r2SCAN with HSE06's shift run on Ge17Sb33Te50 glass (remark: a learned potential made the glass) finished: index of refraction (n) for 1550 nm light = 5.088
r2SCAN with HSE06's shift run on Ga29Te59S12 glass (remark: a learned potential made the glass; this method missed its lab check) finished: index of refraction (n) for 1550 nm light = 3.398
r2SCAN with HSE06's shift run on Si26Te74 glass (remark: a learned potential made the glass) finished: index of refraction (n) for 1550 nm light = 3.247
r2SCAN with HSE06's shift run on amorphous Sb35Te65 (remark: a learned potential made the glass) finished: index of refraction (n) for 1550 nm light = 5.043